Compound	System	Method	Hirshfeld charge of the silver atom [e]	Hirshfeld charge of the sulfur atom [e]	Ag Hirshfeld spin population	S Hirshfeld spin population
gaseous AgS	name: silver monosulfide	ωB97X-D3(BJ)	0.33	-0.33	0.05	0.95